Simulation summary

trigonal SnSiGe2 (P3m1) by GFN1-xTB (tight binding) → mixing energy relative to SnSi3 and SnGe3 in the P3m1 structure -76.83 meV/atom